Simulation summary

At the LAK on r2SCAN geometries level, an H atom (neighbours In at 1.82 Å (which has 4 O); nearest O at 2.60 and 2.68 Å; H at 2.24 Å) at an O vacancy holding two H (charge 0; as two H on metals; the missing O was bonded to 2 In and 2 Ga; nearest metals Ga at 2.2 Å, In at 2.3 Å, In at 2.4 Å, Ga at 2.5 Å and In at 3.4 Å) in amorphous oxide with a metal composition of In:Ga:Zn = 2:3:1 (remark: such values missed their lab check, which had only other elements; a learned potential made the glass) shows a ²H quadrupole coupling C_Q (eQV_zz/h) of 0.049 MHz and an asymmetry parameter η of the electric field gradient tensor of 0.13.

According to HSE06 on r2SCAN geometries, an H atom (neighbours In at 1.89 Å (which has 5 O), In at 1.98 Å (5 O); nearest O at 2.74 and 2.77 Å) at an O vacancy holding one H (charge +1; as H on metal; the missing O was bonded to 4 In; nearest metals In at 2.3 Å, In at 2.4 Å, In at 2.5 Å, In at 2.6 Å and In at 3.5 Å) in amorphous In2O3 (remark: such values missed their lab check, which had only other elements; a learned potential made the glass) has a ²H quadrupole coupling C_Q (eQV_zz/h) of 0.062 MHz and an asymmetry parameter η of the electric field gradient tensor of 0.07.

According to DFT-r2SCAN, an H atom (of a hydroxyl; nearest O at 1.060 and 1.42 Å; its O has Zn at 1.89 Å (which has 4 O), Zn at 1.94 Å (4 O), Zn at 2.05 Å (4 O)) at interstitial H (charge +1; as a hydroxyl; nearest metals Zn at 2.4 Å, Zn at 2.4 Å, Zn at 2.5 Å, Zn at 2.6 Å and In at 2.6 Å) in amorphous indium-zinc oxide (1:2 In:Zn) (remark: such values missed their lab check, which had only other elements; a learned potential made the glass) has a ²H quadrupole coupling C_Q (eQV_zz/h) of 0.092 MHz and an asymmetry parameter η of the electric field gradient tensor of 0.08.

According to LAK on r2SCAN geometries, an H atom (of a hydroxyl; nearest O at 0.986 and 1.80 Å; its O has Ga at 1.91 Å (which has 5 O), Ga at 1.96 Å (5 O)) at interstitial H (charge -1; as a hydroxyl; nearest metals Ga at 2.4 Å, Ga at 2.5 Å, Ga at 2.5 Å, Ga at 2.7 Å and Ga at 2.8 Å) in amorphous indium-gallium oxide (1:5 In:Ga) (remark: such values missed their lab check, which had only other elements; a learned potential made the glass; metals trap two of the electrons, and in HSE06 such forms are almost never as stable as charge +1) has a ²H quadrupole coupling C_Q (eQV_zz/h) of 0.222 MHz and an asymmetry parameter η of the electric field gradient tensor of 0.07.

At the DFT-r2SCAN level, an H atom (of a hydroxyl; nearest O at 0.975 and 2.30 Å; its O has Ga at 1.98 Å (which has 4 O), Zn at 2.25 Å (5 O), In at 2.29 Å (6 O)) at interstitial H (charge +1; as a hydroxyl; nearest metals Ga at 2.4 Å, Zn at 2.6 Å, Zn at 2.7 Å, In at 2.7 Å and Ga at 3.0 Å) in amorphous In-Ga-Zn oxide (In:Ga:Zn = 2:1:3) (remark: such values missed their lab check, which had only other elements; a learned potential made the glass) shows a ²H quadrupole coupling C_Q (eQV_zz/h) of 0.272 MHz and an asymmetry parameter η of the electric field gradient tensor of 0.06.

According to DFT-r2SCAN, an H atom (neighbours In at 1.76 Å (which has 4 O), Zn at 2.08 Å (4 O); nearest O at 2.53 and 2.71 Å) at interstitial H (charge -1; as H on metal; nearest metals In at 1.8 Å, Zn at 2.1 Å, Ga at 2.7 Å, Zn at 3.1 Å and Ga at 3.5 Å) in amorphous oxide with a metal composition of In:Ga:Zn = 3:2:1 (remark: such values missed their lab check, which had only other elements; a learned potential made the glass; usually not the lowest form at this charge) has a ²H quadrupole coupling C_Q (eQV_zz/h) of 0.059 MHz and an asymmetry parameter η of the electric field gradient tensor of 0.14.

According to DFT-r2SCAN, an H atom (neighbours Ga at 1.60 Å (which has 3 O), Zn at 1.77 Å (3 O); nearest O at 2.78 and 2.79 Å) at an O vacancy holding two H (charge +2; as one H on metal and a hydroxyl; the missing O was bonded to 2 Ga and 1 Zn; nearest metals Ga at 1.5 Å, Zn at 2.4 Å, Ga at 2.5 Å, Zn at 3.1 Å and Zn at 3.3 Å) in amorphous Ga-Zn oxide (Ga:Zn = 1:1) (remark: such values missed their lab check, which had only other elements; a learned potential made the glass) has a ²H quadrupole coupling C_Q (eQV_zz/h) of 0.077 MHz and an asymmetry parameter η of the electric field gradient tensor of 0.30.

At the LAK on r2SCAN geometries level, an H atom (neighbours Zn at 1.74 Å (which has 4 O), In at 2.15 Å (4 O), In at 2.21 Å (4 O); nearest O at 2.53 and 2.56 Å) at an O vacancy holding one H (charge +1; as H on metal; the missing O was bonded to 4 In and 1 Zn; nearest metals Zn at 2.1 Å, In at 2.3 Å, In at 2.3 Å, In at 2.5 Å and In at 2.7 Å) in amorphous indium-zinc oxide (2:1 In:Zn) (remark: such values missed their lab check, which had only other elements; a learned potential made the glass) shows a ²H quadrupole coupling C_Q (eQV_zz/h) of 0.022 MHz and an asymmetry parameter η of the electric field gradient tensor of 0.69.

According to HSE06 on r2SCAN geometries, an H atom (neighbours Zn at 1.85 Å (which has 4 O), In at 2.02 Å (5 O), Zn at 2.10 Å (4 O); nearest O at 2.47 and 2.49 Å) at an O vacancy with one H 2.6 Å away (charge -1; as H on metal; the missing O was bonded to 1 In, 1 Ga and 2 Zn; the metals nearest to the vacant site are Ga at 1.6 Å, In at 1.7 Å, Zn at 2.2 Å, Zn at 2.3 Å and Zn at 3.6 Å) in amorphous In-Ga-Zn oxide (In:Ga:Zn = 2:1:1) (remark: such values missed their lab check, which had only other elements; a learned potential made the glass; metals trap two of the electrons, and in HSE06 such forms are almost never as stable as charge +1) has a ²H quadrupole coupling C_Q (eQV_zz/h) of 0.031 MHz and an asymmetry parameter η of the electric field gradient tensor of 0.33.

According to HSE06 on r2SCAN geometries, an H atom (neighbours In at 1.79 Å (which has 4 O); nearest O at 2.51 and 2.52 Å) at interstitial H (charge -1; as H on metal; nearest metals In at 1.8 Å, Ga at 2.3 Å, In at 2.9 Å, In at 2.9 Å and In at 3.7 Å) in amorphous oxide with a metal composition of In:Ga:Zn = 10:1:1 (remark: such values missed their lab check, which had only other elements; a learned potential made the glass; usually not the lowest form at this charge) has a ²H quadrupole coupling C_Q (eQV_zz/h) of 0.055 MHz and an asymmetry parameter η of the electric field gradient tensor of 0.12.

According to HSE06 on r2SCAN geometries, an H atom (of a hydroxyl; nearest O at 0.987 and 1.74 Å; its O has Ga at 1.84 Å (which has 4 O), Zn at 1.89 Å (4 O)) at interstitial H (charge +1; as a hydroxyl; nearest metals Zn at 2.4 Å, Ga at 2.5 Å, Ga at 2.8 Å, Ga at 2.8 Å and Ga at 2.9 Å) in amorphous Ga-Zn oxide (Ga:Zn = 2:1) (remark: such values missed their lab check, which had only other elements; a learned potential made the glass; includes a lasting rearrangement of the glass) has a ²H quadrupole coupling C_Q (eQV_zz/h) of 0.223 MHz and an asymmetry parameter η of the electric field gradient tensor of 0.11.

At the LAK on r2SCAN geometries level, an H atom (neighbours Ga at 1.93 Å (which has 4 O), In at 2.00 Å (5 O), In at 2.23 Å (3 O); nearest O at 2.45 and 2.52 Å) at an O vacancy with one H 2.6 Å away (charge -1; as H on metal; the missing O was bonded to 3 In and 1 Ga; the metals nearest to the vacant site are In at 1.7 Å, Ga at 2.2 Å, In at 2.2 Å, Ga at 2.5 Å and Ga at 3.5 Å) in amorphous indium-gallium oxide (2:1 In:Ga) (remark: such values missed their lab check, which had only other elements; a learned potential made the glass; metals trap two of the electrons, and in HSE06 such forms are almost never as stable as charge +1) shows a ²H quadrupole coupling C_Q (eQV_zz/h) of 0.032 MHz and an asymmetry parameter η of the electric field gradient tensor of 0.81.

At the HSE06 on r2SCAN geometries level, an H atom (of a hydroxyl; nearest O at 0.971 and 2.17 Å; its O has Zn at 2.01 Å (which has 4 O), In at 2.21 Å (5 O), Zn at 2.23 Å (4 O)) at interstitial H (charge +1; as a hydroxyl; nearest metals Zn at 2.4 Å, In at 2.5 Å, Zn at 2.6 Å, Ga at 2.8 Å and Zn at 3.5 Å) in amorphous oxide with a metal composition of In:Ga:Zn = 1:3:2 (remark: such values missed their lab check, which had only other elements; a learned potential made the glass) shows a ²H quadrupole coupling C_Q (eQV_zz/h) of 0.285 MHz and an asymmetry parameter η of the electric field gradient tensor of 0.01.

According to DFT-r2SCAN, an H atom (neighbours Zn at 1.68 Å (which has 3 O), Zn at 1.81 Å (3 O); nearest O at 2.58 and 2.72 Å) at interstitial H (charge -1; as H on metal; nearest metals Zn at 1.7 Å, Zn at 1.8 Å, Zn at 2.8 Å, Zn at 3.0 Å and In at 3.0 Å) in amorphous oxide with a metal composition of In:Ga:Zn = 1:1:2 (remark: such values missed their lab check, which had only other elements; a learned potential made the glass; usually not the lowest form at this charge) has a ²H quadrupole coupling C_Q (eQV_zz/h) of -0.036 MHz and an asymmetry parameter η of the electric field gradient tensor of 0.88.

At the LAK on r2SCAN geometries level, an H atom (neighbours In at 1.84 Å (which has 5 O), In at 2.00 Å (5 O); nearest O at 2.66 and 2.83 Å) at an O vacancy holding one H (charge +1; as H on metal; the missing O was bonded to 3 In; nearest metals In at 2.1 Å, In at 2.2 Å, In at 2.9 Å, In at 3.7 Å and In at 3.7 Å) in amorphous oxide with a metal composition of In:Ga:Zn = 4:1:1 (remark: such values missed their lab check, which had only other elements; a learned potential made the glass; the sign means little, as η is near 1) shows a ²H quadrupole coupling C_Q (eQV_zz/h) of 0.040 MHz and an asymmetry parameter η of the electric field gradient tensor of 0.88.

According to HSE06 on r2SCAN geometries, an H atom (neighbours In at 1.71 Å (which has 4 O), In at 2.33 Å (4 O); nearest O at 2.33 and 2.59 Å) at an O vacancy holding one H (charge -1; as H on metal; the missing O was bonded to 2 In and 1 Ga; nearest metals In at 1.6 Å, Ga at 1.8 Å, In at 2.5 Å, Ga at 3.1 Å and Ga at 3.3 Å) in amorphous indium-gallium oxide (1:2 In:Ga) (remark: such values missed their lab check, which had only other elements; a learned potential made the glass; metals trap two of the electrons, and in HSE06 such forms are almost never as stable as charge +1) has a ²H quadrupole coupling C_Q (eQV_zz/h) of 0.069 MHz and an asymmetry parameter η of the electric field gradient tensor of 0.13.

According to LAK on r2SCAN geometries, an H atom (neighbours Ga at 1.57 Å (which has 3 O), Zn at 1.99 Å (3 O); nearest O at 2.54 and 2.56 Å) at an O vacancy holding two H (charge 0; as two H on metals; the missing O was bonded to 1 Ga and 3 Zn; nearest metals Ga at 1.7 Å, Zn at 2.2 Å, Zn at 2.4 Å, Zn at 2.5 Å and Zn at 3.3 Å) in amorphous Ga-Zn oxide (Ga:Zn = 1:2) (remark: such values missed their lab check, which had only other elements; a learned potential made the glass; includes a lasting rearrangement of the glass) has a ²H quadrupole coupling C_Q (eQV_zz/h) of 0.078 MHz and an asymmetry parameter η of the electric field gradient tensor of 0.17.

At the LAK on r2SCAN geometries level, an H atom (of a hydroxyl; nearest O at 1.008 and 1.67 Å; its O has Ga at 1.93 Å (which has 4 O), Zn at 2.18 Å (3 O), Ga at 2.23 Å (5 O)) at interstitial H (charge -1; as a hydroxyl; nearest metals Ga at 2.4 Å, Ga at 2.6 Å, Zn at 2.6 Å, Ga at 2.7 Å and Zn at 2.9 Å) in amorphous gallium-zinc oxide (5:1 Ga:Zn) (remark: such values missed their lab check, which had only other elements; a learned potential made the glass; metals trap two of the electrons; includes a lasting rearrangement of the glass) shows a ²H quadrupole coupling C_Q (eQV_zz/h) of 0.175 MHz and an asymmetry parameter η of the electric field gradient tensor of 0.04.

According to HSE06 on r2SCAN geometries, an H atom (neighbours Zn at 1.64 Å (which has 3 O), Zn at 1.75 Å (3 O); nearest O at 2.68 and 2.70 Å) at an O vacancy holding one H (charge +1; as H on metal; the missing O was bonded to 1 Ga and 3 Zn; nearest metals Zn at 1.6 Å, Ga at 2.3 Å, Zn at 2.5 Å, Ga at 3.0 Å and Zn at 3.2 Å) in amorphous oxide with a metal composition of In:Ga:Zn = 1:3:6 (remark: such values missed their lab check, which had only other elements; a learned potential made the glass; the sign means little, as η is near 1) has a ²H quadrupole coupling C_Q (eQV_zz/h) of 0.044 MHz and an asymmetry parameter η of the electric field gradient tensor of 0.91.

At the DFT-r2SCAN level, an H atom (neighbours Ga at 1.82 Å (which has 3 O), In at 1.88 Å (4 O); nearest O at 2.58 and 2.60 Å) at an O vacancy holding one H (charge -1; as H on metal; the missing O was bonded to 2 In and 1 Ga; nearest metals Ga at 1.6 Å, In at 1.7 Å, In at 2.4 Å, Zn at 3.3 Å and Zn at 3.7 Å) in amorphous oxide with a metal composition of In:Ga:Zn = 5:1:6 (remark: such values missed their lab check, which had only other elements; a learned potential made the glass; it may ionize in a larger cell; metals trap two of the electrons, and in HSE06 such forms are almost never as stable as charge +1) shows a ²H quadrupole coupling C_Q (eQV_zz/h) of 0.053 MHz and an asymmetry parameter η of the electric field gradient tensor of 0.28.

At the LAK on r2SCAN geometries level, an H atom (neighbours In at 1.78 Å (which has 5 O); nearest O at 2.53 and 2.65 Å) at an O vacancy holding two H (charge 0; as two H on metals; the missing O was bonded to 1 In, 1 Ga and 1 Zn; nearest metals Zn at 2.1 Å, Ga at 2.2 Å, In at 2.6 Å, Ga at 2.8 Å and Zn at 3.1 Å) in amorphous oxide with a metal composition of In:Ga:Zn = 1:4:1 (remark: such values missed their lab check, which had only other elements; a learned potential made the glass) shows a ²H quadrupole coupling C_Q (eQV_zz/h) of 0.051 MHz and an asymmetry parameter η of the electric field gradient tensor of 0.14.

At the DFT-r2SCAN level, an H atom (of a hydroxyl; nearest O at 0.968 and 2.11 Å; its O has In at 2.13 Å (which has 6 O), In at 2.29 Å (5 O), In at 2.36 Å (6 O)) at interstitial H (charge +1; as a hydroxyl; nearest metals In at 2.5 Å, In at 2.6 Å, In at 2.7 Å, In at 2.8 Å and In at 3.2 Å) in amorphous indium-zinc oxide (5:1 In:Zn) (remark: such values missed their lab check, which had only other elements; a learned potential made the glass) shows a ²H quadrupole coupling C_Q (eQV_zz/h) of 0.291 MHz and an asymmetry parameter η of the electric field gradient tensor of 0.04.

At the LAK on r2SCAN geometries level, an H atom (of a hydroxyl; nearest O at 0.990 and 1.84 Å; its O has Zn at 2.02 Å (which has 4 O), In at 2.19 Å (6 O), In at 2.35 Å (6 O)) at interstitial H (charge +1; as a hydroxyl; nearest metals Zn at 2.3 Å, In at 2.6 Å, In at 2.6 Å, In at 2.6 Å and In at 3.0 Å) in amorphous oxide with a metal composition of In:Ga:Zn = 3:1:1 (remark: such values missed their lab check, which had only other elements; a learned potential made the glass; the structure isn't a minimum in HSE06; includes a lasting rearrangement of the glass) shows a ²H quadrupole coupling C_Q (eQV_zz/h) of 0.221 MHz and an asymmetry parameter η of the electric field gradient tensor of 0.08.

According to DFT-r2SCAN, an H atom (neighbours Zn at 1.67 Å (which has 3 O), Zn at 1.80 Å (4 O); nearest O at 2.71 and 2.86 Å) at interstitial H (charge -1; as H on metal; nearest metals Zn at 1.7 Å, Zn at 1.8 Å, Zn at 2.9 Å, Zn at 3.0 Å and Ga at 3.1 Å) in amorphous gallium-zinc oxide (1:5 Ga:Zn) (remark: such values missed their lab check, which had only other elements; a learned potential made the glass; usually not the lowest form at this charge) has a ²H quadrupole coupling C_Q (eQV_zz/h) of 0.057 MHz and an asymmetry parameter η of the electric field gradient tensor of 0.27.